{"formula": "clean (110) surface of molybdenum", "case": "inhibitor layer of butyltrihydroxysilane (bound by Si(nBu)(OH)3 → SiC4H11O3* + ½ H2), slab cell with a surface area of 1.54 nm²", "xc": "rev-vdW-DF2//r2SCAN+rVV10", "remark": "r2SCAN+rVV10 missed its lab check on layers' densities and losses", "reaction energy per added molecule (from 0 to 0.7 per nm²) [eV]": -2.45, "reaction energy per added molecule (from 0.7 to 1.3 per nm²) [eV]": -2.57, "reaction energy per added molecule (from 1.3 to 2 per nm²) [eV]": -2.65, "reaction energy per added molecule (from 2 to 2.6 per nm²) [eV]": -2.67, "reaction energy per added molecule (from 2.6 to 3.3 per nm²) [eV]": -2.71, "reaction energy per added molecule (from 3.3 to 3.9 per nm²) [eV]": -2.53}